{"formula": "trigonal Mg7LaNaAs6", "sg": "P312", "xc": "r2SCAN", "atomic volume [Å3/atom]": 23}
{"formula": "triclinic AuGd3O6", "sg": "P-1", "xc": "r2SCAN", "heat of formation [eV/atom]": -2.9}
{"formula": "monoclinic BeK2ICl3", "sg": "P2_1", "xc": "G0W0@r2SCAN", "calculated difference between the direct and fundamental G0W0 band gaps without excitonic effects [eV]": 0.02}
{"formula": "orthorhombic SnRbF3", "sg": "Pmn2_1", "xc": "HSE06", "calculated energy band gap [eV]": 4.6}